* CoPt₂NiSi₂ (R3m), under biaxial strain of +0.75% in the (0001) plane: r2SCAN+rVV10 DOS within ~0.2 eV of EF 0.322 states/eV per atom, ΔE vs. the undeformed cell 1.298 meV/atom, half-trace of the in-plane stress tensor (compression negative) 1.946 GPa
* ZrAg₂In₄ (P4/mmm): r2SCAN+rVV10 DOS within ~0.2 eV of EF 0.294 states/eV per atom
* 3R-tantalum disulfide, under biaxial strain of -2% in the (0001) plane: r2SCAN+rVV10 DOS within ~0.2 eV of EF 0.710 states/eV per atom, average Fermi velocity 2.833 10⁵ m/s, ΔE vs. the undeformed cell 14.57 meV/atom, half-trace of the in-plane stress tensor (compression negative) -6.035 GPa
* ordered Mo₁.₅W₀.₅N (Pmm2): MN15-L DOS within ~0.2 eV of EF 0.349 states/eV per atom